Calculations on a C atom (in C6H13S; bonded to 2 H and 2 C; one of 4 alike) of reacted HexSH (split into C6H13S (on Ru) and H (on Ru)) on adsorbate-free Ru (0001) facet (at a coverage of 0.99/nm²) with PBEsol ΔSCF on r2SCAN+rVV10 geometries (remark: its lab check passed, but had no case like this; other products may be lower) yield a core-level C 1s binding energy (from the Fermi level, calibrated to one measured line) of 284.24 eV.
Calculations on the reaction Al-O + CH3OH → Al-OCH3 + H-O of one molecule with one Al-O bond in vitreous Al2O3 (single 1.73 Å bond picked for low TS energy, attacked Al 4-fold coordinated by O, leaving O 3-fold coordinated by Al with its other bonds at 127° and 134° to this one) with PBE0-D3(BJ) on r2SCAN+rVV10 geometries (remark: not checked against measurements; a learned potential made the glass; other bonds change too; the search is unsure in glasses with a metal; includes a lasting rearrangement of the glass) yield an energy of the molecule beside the bond before it reacts (relative to the free gas and the empty glass) of 0.78 eV.
With RPBE-D3(0) on r2SCAN+rVV10 geometries, we obtain for one H atom on free-standing monolayer h-BN with a divacancy (remark: r2SCAN+rVV10 missed the one such barrier measured; partly strain, at r2SCAN+rVV10's lattice constant) an energy relative to the free atom (at the transition state for passing through) of -4.32 eV, an energy relative to ½ H2 (at the transition state for passing through) of -2.04 eV and an energy relative to an adatom on the pristine sheet (at the transition state for passing through) of -4.28 eV.
Calculations on an O vacancy holding two H (charge +1; as one H on metal and a hydroxyl; the missing O was bonded to 3 Ga; nearest metals Ga at 1.8 Å, Ga at 1.9 Å, Ga at 2.3 Å, Zn at 2.8 Å and Ga at 3.0 Å) in amorphous ternary oxide containing gallium and zinc in a mole ratio of 5 to 1 with HSE06 on r2SCAN geometries (remark: not checked against measurements; a learned potential made the glass; this form is never the stable one in HSE06) yield a standard deviation of the whole ESR pattern from In, Ga and H hyperfine splittings of 121.2 mT, a standard deviation of the whole ESR pattern from In, Ga and H hyperfine splittings (without the nucleus that adds most) of 4.5 mT and a participation ratio of the spin (as a share of a cell of about 170 atoms) of 0.024.
Calculations on N substituting for O in MgO (space group Fm-3m, No. 225) (charge 0, spin 1/2, about D3d symmetry, nucleus: O with 6 Mg at 2.10 to 2.12 Å, 2.96 Å from the atom with the most spin, mean of 6 alike) with PBEsol on HSE06 geometries yield an isotropic ¹⁷O hyperfine coupling a of -4.28 MHz, an axial ¹⁷O hyperfine coupling b (A∥ = a + 2b) of -6.15 MHz, a quadrupole coupling eQVzz/h of ¹⁷O of -0.50 MHz and a net spin on the atom (in its Voronoi cell) of 0.037 electrons.
Calculations on the transition state for diffusion of O into the Rh(111) surface (the most weakly bound atom of an adsorbed layer of 10.6 O atoms/nm² (6 per cell), with the others left on the surface, between its most stable site up to 2.15 Å deep and that 2.15 to 4.3 Å deep) with rev-vdW-DF2 yield a vibrational frequency of O in the fixed host (lower of two modes across the path) of 601 cm⁻¹ and a vibrational frequency of O in the fixed host (higher of two modes across the path) of 735 cm⁻¹.
With PBE0-D3(BJ), we obtain for gaseous ZnCl2(py) (py: pyridine) a dipole moment of 8.32 D, a HOMO energy of -8.05 eV, a computed HOMO-LUMO gap of 5.76 eV, a zero-point energy of 246.1 kJ/mol, a standard entropy at 298 K of 411 J/(mol K) and a harmonic wavenumber of the strongest infrared band of 433 cm-1.
Calculations on the aqueous cleavage of the Si-O bond of Si(OH)3-OH by HF with H3PO4 (3 further explicit waters, etchant at 1 mol/L, its parts already together, associative path) with LC-ωPBE-D3(BJ)/SMD//B3LYP-D4 (remark: this method missed its lab check; in ωB97M-V/SMD it lies below a neighboring minimum, so is no barrier from that side) yield a Gibbs energy of the second transition state relative to the separated reactants (H transfer, 25 °C) of 25.9 kJ/mol.
With rev-vdW-DF2, we obtain for ScBr3 (space group R-3, No. 148) (remark: has imaginary modes) a highest phonon frequency, without LO-TO splitting of 291 cm-1, a zero-point energy of 0.024 eV/atom and a vibrational entropy at 298 K per mole of formula units of 167.0 J/(mol K).
Calculations on the reaction SiH2CH3* → CH3* + SiH2* on W(110) with r2SCAN+rVV10//rev-vdW-DF2 (remark: the same calculation in rev-vdW-DF2 missed its lab check) yield an activation barrier from the adsorbed reactant of 1.12 eV.
Calculations on GaN (wurtzite), Y content 16.7% of cation sites (stress-free, Ga40Y8N48 SQS supercell, one configuration, monodomain) with PBEsol (remark: not checked against measurements) yield a piezoelectric constant e33 of 1.35 C/m², a piezoelectric constant e31 of -0.57 C/m², a piezoelectric constant e15 of -0.34 C/m² and a piezoelectric constant e31,f of a clamped film of -1.13 C/m².
Calculations on gaseous ReBr3 with ωB97M-V//PBE0-D3(BJ) yield a ground-state spin multiplicity of 5.
Calculations on a H–vacancy defect pair (H_i–V_In) in ZnGaInO4 (space group P2/m, No. 10) (Ga and Zn ordered in rows, charge -1, spin 1/2, on the In site with 6 O at a mean 2.19 Å, about Cs symmetry, nucleus: Zn with 5 O at 1.97 to 2.20 Å, 2.02 Å from the atom with the most spin) with DD-PBE0 on HSE06 geometries (remark: the isotropic part lacks core polarization) yield an isotropic ⁶⁷Zn hyperfine coupling a of -17.4 MHz and an axial ⁶⁷Zn hyperfine coupling b (A∥ = a + 2b) of 1.99 MHz.
With harmonic transition-state theory on optB88-vdW//rev-vdW-DF2, we obtain for the reaction CH3C* → CH3* + C* on Si-terminated PtSi(011) (axes b < a < c) (remark: the same calculation in rev-vdW-DF2 missed its lab check on barriers) a log10 of the backward rate constant in s⁻¹ (300 °C, per site at unit coverages) of -7.6.
With HSE06 on r2SCAN+rVV10 geometries, we obtain for perovskite SrTiO3 with 1 Y and 1 Ta both substituting for Ti per 4 formula units (stress-free P1 structure, lowest-energy arrangement identified) (remark: not checked against measurements) a computed band gap of 4.31 eV.
With scalar-relativistic CCSD(T), we obtain for a pair of neutral Si and I atoms in vacuum (pair energy minus the sum of the isolated-atom energies, lowest state found) (remark: not checked against measurements) an interaction energy (1.6 Å apart) of 11.68 eV, an interaction energy (1.8 Å apart) of 2.959 eV, an interaction energy (2 Å apart) of -1.017 eV and an interaction energy (2.2 Å apart) of -2.623 eV.